Calculated properties

DFT (r2SCAN) run on 4H-SiC, F_C-Mg_Si, 4H polytype, charge -1, Cs symmetry, atom: the defect's F, with 1 Si and 1 Mg as neighbours finished: Si-F-Mg angle = 148 deg